DFT results

HSE run on C_O + F near the interface of amorphous SiO2 on amorphous InGaZnO4, 1.7 Å deep in a-InGaZnO4, measured from interface 1 (remark: one site in one model; a metastable level; the passivant doesn't stay bonded at the defect; includes a wider rearrangement of the stack; an unsure charge correction; this method missed its lab check) finished: +4/+3 trap level above the valence band edge of amorphous InGaZnO4 = 1.18 eV
HISS run on interstitial-type O defect near the boundary of non-crystalline HfO2 on non-crystalline InGaZnO4, 1.1 Å inside amorphous InGaZnO4 from interface 1, 1×Hf + 1×O + 1×Zn bonding in charge state +2, 2×In + 1×Zn in charge state -2 (remark: one site in one model; a metastable level in HSE06; includes a wider rearrangement of the stack; the defect moves or rebonds away from this site; not converged with the cell's size; the same calculation in HSE06 missed its lab check) finished: +2/+1 trap level above the valence band edge of amorphous InGaZnO4 = 1.93 eV, +2/0 trap level above the valence band edge of amorphous InGaZnO4 = 1.78 eV, 0/-1 trap level above the valence band edge of amorphous InGaZnO4 = 1.30 eV